Computed values

We ran LDA (VWN) on a (001) thin film of CeTeCl (ca. 8 Å thick) and found that its magnetization M is 0.33 μB per atom. We ran HSE06 hybrid DFT on the (110) surface of monoclinic HfO2 (P21/c) (10.8 Å film) and found that its mean nearest-neighbour (NN) spacing is 2.032 Å, its film thickness (nucleus to nucleus) is 9.300 Å and its shortest nearest-neighbor distance is 1.924 Å.